Q: What does r2SCAN+rVV10 give for NbTe₄ (P4/mcc, #124)?
A: The highest Drude plasma frequency along any direction is 3.08 eV and the largest minus smallest principal plasma frequency is 1.18 eV.

Task: estimate the r2SCAN+rVV10 result for Tl₂SeO₃ (P3̄, #147).
Answer: computed direct band gap 2.74 eV

Task: estimate the r2SCAN+rVV10 result for CaTeO₃ (P2₁/c, #14).
Answer: total magnetic moment per atom 0.0 μB per atom

Q: What does r²SCAN give for Ni3Ga3Ge4 (Im-3m)?
A: The D_calc is 7.55 g/cm³, the E_hull (compound itself excluded from the hull) is 132 meV/atom, the cohesive energy is 3.93 eV/atom and the N(EF) is 0.29 per eV per atom.